{"compound": "LiGdPb₃Bi₃ intermetallic", "space_group": "R3̄m, No. 166", "method": "r2SCAN", "magnetization M [μB per atom]": 0.00}